Computed values

Q: What does r²SCAN+rVV10 give for the etch step (*N)2(*NH)Si(OH) + HCl(g) → (*N)2(*NH)SiCl + H2O(g) (HCl replacing OH) on β-Si₃N₄(0001) (NH₂: 6.0 nm⁻², NH: 6.0 nm⁻²) (periodic slab with a lateral area of 1.50 nm²) (remark: not checked against measurements; a proton is already shared or passed in the adsorbed state)?
A: The adsorption energy ΔE_ads of the unreacted species (more negative = more strongly bound) is -1.02 eV.

Task: estimate the rev-vdW-DF2 result for SiHCl₃ on Si-terminated CoSi₂(111) pre-covered with 4.0 Cp nm⁻² (simulation cell of 1.49 nm² in the surface plane) (remark: this method missed its lab check on clean surfaces; the layer has a lower arrangement that the search missed).
Answer: energy of adsorption (negative = exothermic) -0.44 eV

Task: estimate the r2SCAN result for P replacing one Si atom near the interface of the SiO₂/Si(001) stack after H addition (z = 2.7 Å into Si, with z = 0 at interface 1) (remark: one site in one model; includes a wider rearrangement of the stack; not checked against measurements).
Answer: ΔE_pass (molecular H₂ reference, E_F at Si midgap, negative if exothermic) -0.70 eV

Q: What does r²SCAN-D4/SMD//B3LYP-D4 give for the aqueous cleavage of the Sn-O bond of Sn(CH3)2(OH)-OSn(OH)2CH3 (a cluster model of a tin-oxo resist) by F⁻ (3 further explicit waters, etchant at 1 mol/L, a path on which the metal first binds the new group) (remark: this method missed its lab check; no saddle was found, so a constrained structure stands in for it; includes the metal's uptake of water; the metal may hold too few waters; forms with a further bridge, which can be much lower, were left out)?
A: The free energy of the second transition state (Sn–O bond breaking) relative to the isolated reactants at 25 °C is 11.5 kJ/mol.

Task: estimate the HSE06 on r²SCAN geometries result for an O atom (bonded to 2 In and 2 Zn at 2.00 to 2.20 Å) in amorphous oxide with a metal composition of In:Ga:Zn = 1:1:4 (pristine, quenched model 6) (remark: such values missed their lab check; a learned potential made the glass).
Answer: C_Q(¹⁷O) 2.47 MHz

Task: estimate the optB88-vdW//rev-vdW-DF2 result for N₂H₄* → 2 NH₂* on Ir(111) with 1.2 EtCp/nm² preadsorbed (simulation cell of 1.61 nm² in the surface plane) (remark: the same calculation in rev-vdW-DF2 missed its lab check on clean surfaces' barriers; the clean surface's cell may differ in width).
Answer: ΔΔE_TS (covered − clean, each vs. gas phase) 0.43 eV

Q: What does rev-vdW-DF2 give for SiH₂Cl₂ adsorbed on Si-terminated PtSi(011) (b < a < c) precovered with 6.3 Cl nm⁻² (simulation cell of 1.58 nm² in the surface plane) (remark: this method missed its lab check on clean surfaces; the surface itself rearranges)?
A: The energy of adsorption (negative = exothermic) is -0.28 eV and the E_ads − E_ads(clean surface), positive if weaker is 0.08 eV.

Task: estimate the PBEsol result for the band of the Si-H stretch of SiH bonded to three Si (2 modes per cell) at the reacting site after the step PH3(g) → PH2* + H* (at two bonded surface atoms (bare Ge and bare Ge)) on Si(110) slab with H atoms on the remaining surface sites (lateral cell size 1.3 nm²) (remark: the product may have lower forms).
Answer: intensity-weighted ⟨ν̃_harm⟩ 2090 cm⁻¹

Q: What does HSE06 on r²SCAN geometries give for a Ga atom (bonded to 4 O; 3.33 Å from the defect) at an O vacancy holding two H (charge 0; as two H on metals; the missing O was bonded to 3 Ga; nearest metals Ga at 2.0 Å, Ga at 2.1 Å, Ga at 2.5 Å, Ga at 3.4 Å and In at 3.5 Å) in In-Ga-O in the amorphous phase (In:Ga at. ratio 1:5) (remark: such values missed their lab check; a learned potential made the glass)?
A: The ⁷¹Ga QCC (C_Q) is 15.4 MHz.

Q: What does r²SCAN+rVV10 give for a shorted capacitor of wurtzite AlN (0001) between Pt(111) electrodes (8 cation planes thick, fcc Pt strained to fit the film, single domain, with 1/3 O added for each outermost cation at its top interface, polarized away from the top interface) (remark: not checked against measurements; an electrode reconstructed; an interface reacted)?
A: The P_z(mid-film structure) − P_z(layered hexagonal) at zero field is 135.6 μC/cm², the electric displacement field at the center of the film is 135.9 μC/cm² and the perpendicular strain ε_⊥ at the centre of the film, measured from bulk with the same in-plane lattice is 0.0 %.

Q: What does r2SCAN give for F diffusion along the coherent interface of Ir(111) with Ru(0001) (matched at 1:1 surface cells, rotated by 0°, Ru strained by 0.5% and 0.5%) (remark: this method missed its lab check; an idealized interface)?
A: The diffusion barrier of the F_IrV_Ir pair along [1̄01] is 2.47 eV, the diffusion barrier of the F_IrV_Ir pair along [12̄1] is 2.47 eV, the interstitial F E_m ∥ [1̄01] is 1.13 eV and the interstitial F E_m ∥ [12̄1] is 1.13 eV.

Q: What does HISS give for one Cl atom replacing one O atom in amorphous In-Ga-Zn oxide (In:Ga:Zn atomic ratio 1:2:1) (remark: a learned potential made the glass; not checked against measurements; a lower hop is often missed; one hop doesn't show how mobile it is)?
A: The SD of the lowest hop barrier over sites, Cl hopping at charge +1 is 0.37 eV.

Task: estimate the B2GP-PLYP-D3(BJ)//ωB97X-D3(BJ) result for gaseous Sb(tBu)Cl2 (name: (tert-butyl)dichloroantimony) (remark: not checked against measurements).
Answer: vertical ionization energy 8.97 eV, adiabatic ionization energy 8.43 eV, adiabatic electron affinity 1.42 eV and negative-ion vertical detachment energy 2.93 eV

Task: estimate the r²SCAN molecular dynamics result for the recoil ejection of SiF from the surface of H-terminated Si₀.₅Ge₀.₅(100)-(2×1), one H per dimer atom, with F replacing H at 0.8 nm⁻² (8.598 eV outward normal kick, whole SiF moiety, anchored by 2 Si-Si and 1 Si-Ge back-bonds, Si 1.57 Å below the highest atom, 1.22 nm² cell, 0 K, 1 trajectory).
Answer: local moment μ(SiF) (within atomic spheres, t = 8.8 fs) 0.00 μ_B, local moment μ(SiF) (within atomic spheres, t = 19.3 fs) 0.00 μ_B, local moment μ(SiF) (within atomic spheres, t = 29.8 fs) 0.01 μ_B, local moment μ(SiF) (within atomic spheres, t = 44.8 fs) 0.01 μ_B, local moment μ(SiF) (within atomic spheres, t = 59.8 fs) 0.00 μ_B and local moment μ(SiF) (within atomic spheres, t = 77.8 fs) 0.00 μ_B

Q: What does PBEsol give for the band of the O-H stretch of hydrogen-bonded OH bonded to Si (the 3rd highest in wavenumber of 3 such; one mode per cell) at the reacting site before the step O-H* + (O)2Hf(NEtMe)2* → (O)3Hf(NEtMe)* + HNEtMe (earlier: Hf(NEtMe)4 binds at O-H and loses NEtMe as HNEtMe, then the grafted group loses NEtMe as HNEtMe to another O-H) on amorphous SiO₂ surface model (OH coverage = 4.1 nm⁻²) (lateral cell size 1.5 nm²) (remark: not checked against measurements; one small patch, and a learned potential made the glass; rough, from few k-points)?
A: The in-plane infrared intensity I_x + I_y per cell is 2300 km/mol.

Q: What does transition-state theory on r²SCAN+rVV10 give for the reaction Si-O + CH3OH → Si-OCH3 + H-O of one molecule with one Si-O bond in amorphous HfSiO4 (at one 1.66 Å bond picked as typical, with the attacked Si bonded to 4 O, and the leaving O to 1 Si and 2 Hf at angles of 100° and 101° to the bond) (remark: not checked against measurements; a learned potential made the glass; other bonds change too; the search is unsure in glasses with a metal; the highest of 2 saddles; a higher saddle may lie on the way; no tunnelling or back reaction)?
A: The reaction rate per bond at 400 °C in equilibrium with a gas reservoir at 1 bar (log10 of the value in s⁻¹) is -9.1 and the reaction rate per bond at 900 °C in equilibrium with a gas reservoir at 1 bar (log10 of the value in s⁻¹) is -3.8.

Q: What does harmonic transition-state theory on rev-vdW-DF2 give for SiHCl₃* → SiCl₃* + H* on a CoSi(100) slab (Co/Si-terminated) with a preadsorbed Cp coverage of 1.9 nm⁻² (simulation cell of 1.56 nm² in the surface plane) (remark: this method missed its lab check on clean surfaces' barriers; may be too fast, as any rise to the separated fragments isn't counted)?
A: The log10 k_fwd (s⁻¹) at 200 °C is 8.6, the log10 k_fwd (s⁻¹) at 300 °C is 9.3 and the log10 k_fwd (s⁻¹) at 400 °C is 9.8.

Task: estimate the r²SCAN+rVV10 result for Sr adatom on freestanding h-BN (monolayer) with a four-atom pore, made by removing one N and its three neighbours, with each of the 6 rim atoms capped by a single H (remark: this method missed its lab check).
Answer: depth of the deepest binding site below the free-atom energy (positive if bound) 0.33 eV, transition-state energy for penetration relative to the free atom 1.11 eV, lowest-energy-site energy with respect to bulk strontium 1.64 eV, energy relative to bulk Sr at the transition state for passing through 3.09 eV, energy change from an adatom on the pristine sheet to the most stable site -0.11 eV and energy difference between the penetration transition state and an adatom on the pristine sheet, positive if the transition state is higher 1.33 eV

Q: What does DD-r²SCAN give for a defect pair of a titanium atom occupying a silicon lattice site and an arsenic atom occupying a silicon lattice site in 4H-silicon carbide (lowest-energy configuration for each charge state) (remark: not checked against measurements)?
A: The Ω_rel at q = 0 is 9.1 Å^3, the rate of change of formation energy with (001) in-plane biaxial tensile strain at charge 0 is -291 meV/%, the lowest slope of formation energy vs. tensile strain among defect orientations, uniaxial stress along [100], charge 0 is -132 meV/% and the highest slope of formation energy vs. tensile strain among defect orientations, uniaxial stress along [100], charge 0 is -108 meV/%.

Task: estimate the TASK result for Al at the Si site near the SiO₂-on-Al₀.₂₅Ga₀.₇₅N polar-face interfaces (3.7 Å inside a-SiO₂, from interface 1, the metal face (0001) of Al₀.₂₅Ga₀.₇₅N against SiO₂, at a 4-fold O-coordinated site) (remark: one site in one model; shallow levels aren't counted).
Answer: charge state stable throughout the band gap of Al₀.₂₅Ga₀.₇₅N -1 e

Q: What does transition-state theory on r²SCAN+rVV10 give for one HF molecule in SiOₓ (amorphous, x = 1.5, cell formula Si₄₄O₆₆) (at one cell's bottleneck, in a ring of 8 Si and 7 O atoms, centred 1.81 Å from the nearest atom of the undisturbed glass, closest contact H to O 1.68 Å) (remark: not checked against measurements; the glass is a bond-switching model; uncertain by an order of magnitude or more; a real film may be far more permeable)?
A: The decimal logarithm of the permeability P (mol m⁻¹ s⁻¹ Pa⁻¹) of that simulation cell in the dilute-gas limit at 200 °C is -20.1, the decimal logarithm of the permeability P (mol m⁻¹ s⁻¹ Pa⁻¹) of that simulation cell in the dilute-gas limit at 400 °C is -18.5 and the decimal logarithm of the permeability P (mol m⁻¹ s⁻¹ Pa⁻¹) of that simulation cell in the dilute-gas limit at 900 °C is -16.8.

Task: estimate the r²SCAN+rVV10//rev-vdW-DF2 result for CHOH on chd-precovered Ru(0001) (1.3 chd/nm²) (1.59 nm² cell, chd: 1,3-cyclohexadiene) (remark: the same calculation in rev-vdW-DF2 missed its lab check on clean surfaces; an adsorbed state may be short-lived; the search may have missed a lower arrangement of the layer; the clean surface's cell may differ in width).
Answer: E_ads − E_ads(clean surface), positive if weaker 0.01 eV

Task: estimate the rev-vdW-DF2 result for Ta(CH₃)(NH₃)Cl₂* → Ta(NH₃)Cl₂* + CH₃* on the N-terminated ε-TaN(101̄1) surface (remark: this method missed its lab check).
Answer: forward activation barrier from the adsorbed reactant 0.62 eV

Q: What does ωB97M-V without VV10//ωB97X-D3(BJ) give for gaseous Nb(tBu)Cl4 (name: (tert-butyl)tetrachloroniobium)?
A: The μ is 3.31 D.